Simulation summary

We ran HSE on the perovskite TbRhO3 (010) surface (top layer half a plane of Rh, then O, from the bulk band edges) (remark: 4f levels left out) and found that its electron affinity is 4.3 eV. When the (11-20) surface of GaAlSb2 [R3m] (ending in GaAlSb2 over GaAlSb2, from the bulk band edges) is calculated with r2SCAN+rVV10, the ionization energy is 4.9 eV. When the Nb9Ni4Ge (101) surface [I4/mcm] (top layer half a plane of Nb, then 2 Ni, 2 Nb, Ni, Nb, Nb, NbGe, Nb, Nb, Ni, 2 Nb, 2 Ni, 2 Nb and Ni) is calculated with r²SCAN, the work function is 4.1 eV. When Sr vacancy in SrCa4O5 [C2/m] is calculated with r2SCAN with HSE06 band edges, the unpaired electrons (charge -1) is 1 and the unpaired electrons (charge -2) is 0.00. When a substitutional magnesium impurity at the copper site in tetragonal copper(I) sulfide is calculated with HSE, the transition level above valence band (+1/0) is 1.72 eV and the transition level below conduction band (+1/0) is 0.02 eV. We ran r2SCAN+rVV10 with HSE06 band edges on antisite selenium on the zinc sublattice in ordered Mg0.5Zn0.5Se [Pmn21] and found that its transition level above valence band (-1/-2) is 2.34 eV and its transition level below conduction band (-1/-2) is 0.64 eV. When platinum hopping between interstitial positions in ZrPtSi [Pnma] (path: the easiest that leads in all three directions) is calculated with r2SCAN on a learned potential's paths, the migration barrier in all three directions is 1.66 eV. We ran r2SCAN with HSE06 band edges on a substitutional fluorine impurity at the oxygen site in pyrope (Mg3Al2Si3O12) (under the most favorable growth conditions for the defect) and found that its formation energy with Fermi level in mid gap is 0.54 eV.